We ran HSE06 + SOC on silicon contacted by amorphous Co₀.₅₀Si₀.₅₀ (sample 4) with Sb in place of Si at site 1 of plane 2 (4 neighboring Si atoms) and found that its segregation energy ΔE_seg vs. bulk is -0.73 eV and its ΔΦ_Bn is -0.190 eV.

We ran r2SCAN (our DFT code, on VASP's structure, k points: 4) on B for Si in plane 1 (site 2, with 1 Ti and 4 Si as neighbours) at a contact of amorphous Ti0.33Si0.67 on Si, sample 3 and found that its segregation energy ΔE_seg vs. bulk is -0.55 eV and its ΔΦ_Bn is 0.01 eV.

When an amorphous Ti₀.₆₂(Si,Ge)0.38 contact on Si₀.₅Ge₀.₅ (sample 2) with Sb in place of the plane-2 Si atom at site 3 (adjacent to 1 Ti, 2 Ge and 2 Si) is calculated with HSE06 + SOC, the segregation energy ΔE_seg vs. bulk is -1.64 eV and the ΔΦ_Bn is -0.015 eV.

When B for Si in plane 1 (site 1, with 2 Ge and 2 Si as neighbours) at a contact of amorphous Ti0.50(Si,Ge)0.50 on Si0.5Ge0.5, sample 13 is calculated with r2SCAN (VASP, relaxed, k points: 4), the segregation energy ΔE_seg vs. bulk is -0.48 eV, the ΔΦ_Bn is 0.09 eV and the V_doped − V_undoped is -10.5 Å3.

We ran HSE06 (VASP, unrelaxed) on Sn for Si in plane 1 (site 1, with 2 Ge and 2 Si as neighbours) at a contact of amorphous Ti0.33(Si,Ge)0.67 on Si0.5Ge0.5, sample 2 and found that its segregation energy ΔE_seg vs. bulk is -0.17 eV and its ΔΦ_Bn is -0.022 eV.

We ran r2SCAN (VASP, relaxed, k points: 3) on an amorphous Ti₀.₅₀Si₀.₅₀ contact on Si (wide sample 3) with Se in place of the Si atom at site 6 in the film (adjacent to 7 Ti and 2 Si) and found that its segregation energy ΔE_seg vs. bulk is -1.18 eV, its ΔΦ_Bn is 0.028 eV and its V_doped − V_undoped is 8.47 Å3.

We ran r2SCAN (VASP, relaxed) on a-Ti₀.₅₀(Si,Ge)0.50/Si₀.₅Ge₀.₅ (contact sample 10, dopant: Ga on Ge, plane 3, site 3, NN: 2 Ge, 2 Si) and found that its segregation energy ΔE_seg vs. bulk is -0.37 eV, its ΔΦ_Bn is 0.350 eV and its V_doped − V_undoped is -3.86 Å3.

We ran HSE06 + SOC on silicon contacted by amorphous Mo₀.₃₃Si₀.₆₇ (sample 2) with Sb in place of Si at site 1 of plane 3 (4 neighboring Si atoms) and found that its segregation energy ΔE_seg vs. bulk is -0.74 eV and its ΔΦ_Bn is -0.470 eV.

We ran r2SCAN (VASP, relaxed, k points: 4, spin orbit: False) on Sb for Si in plane 3 (site 4, with 4 Si as neighbours) at a contact of amorphous Ti0.50Si0.50 on Si, sample 15 and found that its segregation energy ΔE_seg vs. bulk is -0.64 eV, its ΔΦ_Bn is -0.420 eV and its V_doped − V_undoped is 7.39 Å3.

When the amorphous Ti₀.₅₀(Si,Ge)0.50 contact to Si₀.₅Ge₀.₅ with Ge replaced by S at film site 3 (neighbouring atoms 4 Ti and 3 Si, wide sample 3) is calculated with r2SCAN (VASP, unrelaxed, k points: 3), the segregation energy ΔE_seg vs. bulk is -1.51 eV and the ΔΦ_Bn is -0.021 eV.

We ran HSE06 + SOC on silicon contacted by amorphous Ti₀.₃₃Si₀.₆₇ (sample 2) with As in place of Si at site 1 of plane 3 (4 neighboring Si atoms) and found that its segregation energy ΔE_seg vs. bulk is -0.75 eV and its ΔΦ_Bn is -0.624 eV.

When a substitutional aluminum impurity at the amorphous-Ti₀.₅₀Si₀.₅₀-on-Si contact (sample 7, atomic plane 2, Si site 2, first shell of 1 Ti and 4 Si) is calculated with HSE06 + SOC, the segregation energy ΔE_seg vs. bulk is -1.06 eV and the ΔΦ_Bn is 0.241 eV.

When germanium contacted by amorphous Ti₀.₅₀Ge₀.₅₀ (sample 1) with B in place of Ge at site 2 of plane 2 (4 neighboring Ge atoms) is calculated with HSE06 (our DFT code, unrelaxed, k points: 2), the segregation energy ΔE_seg vs. bulk is -0.02 eV and the ΔΦ_Bn is 0.356 eV.

When P for Ge in the film (site 7, with 8 Ti and 1 Si as neighbours) at a contact of amorphous Ti0.62(Si,Ge)0.38 on Si0.5Ge0.5, sample 1 is calculated with HSE06 + SOC, the segregation energy ΔE_seg vs. bulk is -1.86 eV and the ΔΦ_Bn is 0.02 eV.

We ran HSE06 + SOC on the As impurity occupying Si site 1 in layer 5 of an amorphous Ti₀.₅₀(Si,Ge)0.50 contact to Si₀.₅Ge₀.₅ (3 Ge and 1 Si neighbors, wide sample 4) and found that its segregation energy ΔE_seg vs. bulk is -0.6 eV and its ΔΦ_Bn is -0.339 eV.

When a substitutional boron impurity at the amorphous-Co₀.₅₀Si₀.₅₀-on-Si contact (sample 1, atomic plane 1, Si site 1, first shell of 3 Co and 2 Si) is calculated with r2SCAN (our DFT code, on VASP's structure), the segregation energy ΔE_seg vs. bulk is -0.14 eV and the ΔΦ_Bn is 0.01 eV.

When substitutional Se on Si site 2 (2 Ge and 2 Si neighbors) in layer 4 of the a-Ti₀.₅₀(Si,Ge)0.50/Si₀.₅Ge₀.₅ interface (sample 13) is calculated with HSE06 (VASP, unrelaxed, k points: 2), the segregation energy ΔE_seg vs. bulk is -0.89 eV and the ΔΦ_Bn is -0.960 eV.

When a substitutional phosphorus impurity at the amorphous-Ti₀.₅₀Si₀.₅₀-on-Si contact (sample 7, atomic plane 2, Si site 1, first shell of 1 Ti and 4 Si) is calculated with r2SCAN (VASP, relaxed), the segregation energy ΔE_seg vs. bulk is -0.36 eV, the ΔΦ_Bn is -0.190 eV and the V_doped − V_undoped is -2.27 Å3.

When interstitial carbon occupying a film void with no near neighbours (site 1) in model 4 of the amorphous Ti₀.₃₃Si₀.₆₇-on-silicon contact is calculated with HSE06 + SOC, the segregation energy ΔE_seg vs. bulk is 0.76 eV and the ΔΦ_Bn is -0.095 eV.

We ran HSE06 + SOC on silicon contacted by amorphous Pt₀.₅₀Si₀.₅₀ (sample 3) with P in place of Si at site 1 of plane 3 (4 neighboring Si atoms) and found that its segregation energy ΔE_seg vs. bulk is -1.18 eV and its ΔΦ_Bn is -0.690 eV.

When substitutional As on Si site 1 (3 Ge and 1 Si neighbors) in layer 2 of the a-Ni₀.₅₀(Si,Ge)0.50/Si₀.₅Ge₀.₅ interface (sample 4) is calculated with HSE06 + SOC, the segregation energy ΔE_seg vs. bulk is -1.27 eV and the ΔΦ_Bn is -0.322 eV.

When substitutional Ga on Si site 1 (4 Ti and 3 Si neighbors) in the film of the amorphous Ti₀.₅₀Si₀.₅₀/Si contact (sample 3) is calculated with r2SCAN (our DFT code, on VASP's structure), the segregation energy ΔE_seg vs. bulk is -0.8 eV and the ΔΦ_Bn is 0.021 eV.